monoclinic Ga2AlP2As (Cm) by DD-PBE0 → theoretical bandgap 1.98 eV
cubic ScCu5 (F-43m) by HSE → theoretical bandgap 0.00 eV
monoclinic Li5CuO4 (C2/m), -1.5% biaxial strain in the (100) plane, other dimensions held by sX-LDA → theoretical bandgap 2.89 eV
tetragonal Ag4CuGaAs (P4/mmm), on the lattice of Pd4CuGaAs by r2SCAN-L → theoretical bandgap 0.00 eV
monoclinic Si (C2/m) by HISS → theoretical bandgap 1.03 eV [lab value: Si (diamond structure, Fd-3m): band gap = 1.12 eV]
rhombohedral LaCo (R-3m) by HSEsol → theoretical bandgap 0.00 eV
tetragonal Ir4PdAuZn6 (I4/mmm) by HSEsol → theoretical bandgap 0.00 eV
cubic Pb5Si3 (P-43m) by HSE03 → theoretical bandgap 0.00 eV